crystal, space group, case, theory, remark, result
trigonal Ta₃NbSi₄C₈, "P3m1, trigonal", "neutral vacant C site (Va_C) (site 1 of 8), periodic cell with 48 atoms", PBE, -, DOS within ~0.4 eV of EF 0.280 states/eV per atom
rhombohedral Sc₃AlN₄, "R3̄m, rhombohedral", "neutral vacant Sc site (Va_Sc) (site 1 of 2), 32-atom simulation cell, with respect to the elemental phases", r2SCAN+D3(BJ)-ATM, doubtful, E_form 10.5 eV